According to HSE06 with spin-orbit coupling, GaGeTe [R-3m] has an E$_g$ (HSE06+SOC) of 0.54 eV and an E$_{inv}$ (HSE06, negative for inverted bands) of 0.54 eV.